Task: estimate the PBEsol on r2SCAN geometries result for interstitial indium (In_i) diffusion in W2C (space group #162) (remark: not checked against measurements).
Answer: in-plane migration barrier, (001) plane 1.08 eV, migration barrier in all three dimensions 2.69 eV and transition-state solution energy of In, highest saddle, vs. elemental bulk In 8.79 eV

Task: estimate the optB86b-vdW on r2SCAN geometries result for beryllium diffusion by exchange with a vacancy in RhSi (space group #62) (on Si's site, paired with a vacancy of Si, axes b < a < c) (remark: not checked against measurements; activation energies built on it missed their lab check).
Answer: diffusion barrier along [010] 0.78 eV, upper bound on the barrier to 3D long-range migration, E_m 1.67 eV and highest transition-state energy among the impurity hops, referenced to the ground-state impurity–vacancy complex 0.78 eV

Task: estimate the optB86b-vdW on r2SCAN geometries result for interstitial chromium (Cr_i) diffusion in Ni2Si (space group #62) (axes b < a < c) (remark: not checked against measurements).
Answer: diffusion barrier along [010] 1.08 eV, migration barrier in all three dimensions 1.22 eV and transition-state solution energy of Cr, highest saddle, vs. elemental bulk Cr 4.77 eV

Q: What does r²SCAN give for Li migration by the vacancy mechanism in Ti2AlN (space group P63/mmc) (on Al's site, paired with a vacancy of Al) (remark: not checked against measurements; activation energies built on it missed their lab check)?
A: The in-plane migration barrier, (001) plane is 0.81 eV and the highest transition-state energy among the impurity hops, referenced to the ground-state impurity–vacancy complex is 0.69 eV.

Q: What does PBEsol on r2SCAN geometries give for zinc diffusion by exchange with a vacancy in Ru2Al3 (space group #139) (on Ru's site, paired with a vacancy of Ru) (remark: not checked against measurements; an upper bound; activation energies built on it missed their lab check)?
A: The in-plane migration barrier, (001) plane is 3.31 eV, the upper bound on the barrier to 3D long-range migration, E_m is 6.47 eV and the highest transition-state energy among the impurity hops, referenced to the ground-state impurity–vacancy complex is 2.21 eV.

Q: What does r²SCAN give for Nb migration by the vacancy mechanism in Ni2Al3 (space group P-3m1) (on Ni's site, paired with a vacancy of Ni) (remark: not checked against measurements; an upper bound; activation energies built on it missed their lab check)?
A: The in-plane migration barrier, (001) plane is 2.42 eV, the upper bound on the barrier to 3D long-range migration, E_m is 2.92 eV and the highest transition-state energy among the impurity hops, referenced to the ground-state impurity–vacancy complex is 2.09 eV.

Q: What does GGA-PBEsol give for diffusion of the pair of substitutional As and a vacancy on Si sites in bulk tetragonal WSi2 (remark: the same calculation in r2SCAN missed its lab check)?
A: The migration energy barrier is 0.99 eV.

Task: estimate the optB86b-vdW on r2SCAN geometries result for gallium diffusion by exchange with a vacancy in MoP (space group #187) (on P's site, paired with a vacancy of P) (remark: not checked against measurements; activation energies built on it missed their lab check).
Answer: in-plane migration barrier, (001) plane 1.91 eV, upper bound on the barrier to 3D long-range migration, E_m 4.56 eV and highest transition-state energy among the impurity hops, referenced to the ground-state impurity–vacancy complex 1.54 eV

Task: estimate the GGA-PBEsol result for interstitial beryllium (Be_i) diffusion in zircon-type HfSiO4 (path: the lowest for long-range travel along one line, charge +2) (remark: not checked against measurements).
Answer: E_m 0.33 eV, migration volume (positive if pressure raises the barrier) 0.5 Å3, slope of migration energy vs. tensile biaxial strain in the (001) plane -25 meV/%, min. dE_m/dε over orientations (uniaxial stress ∥ [100], tensile ε > 0) -19 meV/% and upper limit over orientations of the slope of hopping barrier versus tensile strain, uniaxial loading along [100] -5 meV/%

Q: What does RPBE on r2SCAN geometries give for chromium diffusion by exchange with a vacancy in ScAl (space group #221) (on Al's site, paired with a vacancy of Al) (remark: not checked against measurements; the whole cell distorts, so it may depend on the cell's size; an upper bound; activation energies built on it missed their lab check)?
A: The migration barrier in all three dimensions is 2.45 eV and the highest transition-state energy among the impurity hops, referenced to the ground-state impurity–vacancy complex is 1.43 eV.

Q: What does RPBE give for diffusion of the pair of substitutional Mg and a vacancy on Si sites in bulk tetragonal MoSi2 (remark: the same calculation in r2SCAN missed its lab check)?
A: The migration energy barrier is 0.78 eV.

Task: estimate the RPBE result for diffusion of the interstitial Al along the Σ5 (210)[001] symmetric tilt grain boundary in rock-salt TiN (remark: not checked against measurements).
Answer: diffusion barrier along [001] 0.42 eV

Task: estimate the r²SCAN result for diffusion of the interstitial C along the coincidence interface of RuAl(110) with Si-terminated 3C-SiC(111) (matched at 13:20 surface cells, rotated by 16.1°, SiC strained by 0.8% and -1.3%) (remark: this method missed its lab check; an idealized interface).
Answer: diffusion barrier along [001] 1.69 eV, diffusion barrier along [1-10] 1.69 eV, excess migration barrier over bulk for the easiest direction -0.03 eV and migration barrier in the easiest direction minus the bulk's, plus the segregation energy -0.20 eV

Q: What does PBEsol on r2SCAN geometries give for bismuth diffusion by exchange with a vacancy in MoC (space group #187) (on Mo's site, paired with a vacancy of Mo) (remark: not checked against measurements; activation energies built on it missed their lab check)?
A: The migration barrier in all three dimensions is 3.89 eV and the highest transition-state energy among the impurity hops, referenced to the ground-state impurity–vacancy complex is 1.68 eV.

Task: estimate the RPBE result for diffusion of the interstitial O along the Σ5 (310)[001] symmetric tilt grain boundary in fluorite CoSi2 (remark: not checked against measurements).
Answer: diffusion barrier along [001] 1.61 eV, diffusion barrier along [1-30] 1.41 eV, excess migration barrier over bulk for the easiest direction 0.53 eV and migration barrier in the easiest direction minus the bulk's, plus the segregation energy -0.99 eV

Q: What does r²SCAN give for diffusion of the W self-interstitial along the coincidence interface of tetragonal WSi2(110) with Ti-terminated TiN(111) (matched at 4:9 surface cells, rotated by 0.2°, TiN strained by 1.2% and 0.4%) (remark: this method missed its lab check; an idealized interface; may depend on the cell's width; the defect's lowest form includes an antisite, and might come apart; a path might leave an antisite behind)?
A: The diffusion barrier along [-111] is 2.79 eV, the migration energy barrier for the in-plane direction perpendicular to [-111] is 2.79 eV, the excess migration barrier over bulk for the easiest direction is 1.14 eV and the migration barrier in the easiest direction minus the bulk's, plus the segregation energy is -2.71 eV.

Q: What does PBEsol on r2SCAN geometries give for rhenium diffusion by exchange with a vacancy in NbC (space group #225) (on Nb's site, paired with a vacancy of Nb) (remark: not checked against measurements; the ideal crystal is unstable in this method; activation energies built on it missed their lab check)?
A: The migration barrier in all three dimensions is 4.77 eV and the highest transition-state energy among the impurity hops, referenced to the ground-state impurity–vacancy complex is 4.00 eV.

Task: estimate the r²SCAN result for interstitial tungsten (W_i) diffusion in TiSi2 (space group #63) (axes a < c < b) (remark: not checked against measurements).
Answer: diffusion barrier along [100] 2.16 eV, in-plane migration barrier, (010) plane 2.25 eV, upper bound on the barrier to 3D long-range migration, E_m 3.46 eV and transition-state solution energy of W, highest saddle, vs. elemental bulk W 6.51 eV

Q: What does optB86b-vdW on r2SCAN geometries give for interstitial titanium (Ti_i) diffusion in WC (space group #187) (remark: not checked against measurements)?
A: The in-plane migration barrier, (001) plane is 1.71 eV, the upper bound on the barrier to 3D long-range migration, E_m is 2.69 eV and the transition-state solution energy of Ti, highest saddle, vs. elemental bulk Ti is 10.93 eV.

Task: estimate the HSE result for interstitial arsenic (As_i) diffusion in GaP (path: the lowest for long-range travel, charge +1) (remark: not checked against measurements).
Answer: E_m 0.90 eV

Task: estimate the r²SCAN result for diffusion of the Sc vacancy along the coincidence interface of Al3Sc(111) with N-terminated wurtzite AlN(000-1) (matched at 4:13 surface cells, rotated by 13.9°, AlN strained by 3.2% and 3.2%) (remark: this method missed its lab check; an idealized interface).
Answer: diffusion barrier along [10-1] 2.75 eV, diffusion barrier along [-12-1] 2.97 eV, excess migration barrier over bulk for the easiest direction -1.12 eV and migration barrier in the easiest direction minus the bulk's, plus the segregation energy -1.94 eV

Task: estimate the RPBE on r2SCAN geometries result for interstitial tin (Sn_i) diffusion in Ta2AlC (space group #194) (remark: not checked against measurements).
Answer: in-plane migration barrier, (001) plane 1.05 eV, upper bound on the barrier to 3D long-range migration, E_m 10.20 eV and transition-state solution energy of Sn, highest saddle, vs. elemental bulk Sn 3.91 eV

Task: estimate the PBEsol on r2SCAN geometries result for Ge migration by the vacancy mechanism in Mo3Si (space group Pm-3n) (on Mo's site, paired with a vacancy of Mo) (remark: not checked against measurements; an upper bound; activation energies built on it missed their lab check).
Answer: migration barrier in all three dimensions 2.24 eV and highest transition-state energy among the impurity hops, referenced to the ground-state impurity–vacancy complex 0.80 eV

Task: estimate the PBEsol on r2SCAN geometries result for lanthanum diffusion by exchange with a vacancy in MoN (space group #62) (on Mo's site, paired with a vacancy of Mo, axes b < c < a) (remark: not checked against measurements; the perfect host can distort, which makes this less sure; a structure wasn't relaxed in its final electronic state; activation energies built on it missed their lab check).
Answer: diffusion barrier along [010] 3.64 eV, in-plane (100) migration barrier, upper bound 4.07 eV, upper bound on the barrier to 3D long-range migration, E_m 4.20 eV and highest transition-state energy among the impurity hops, referenced to the ground-state impurity–vacancy complex 0.22 eV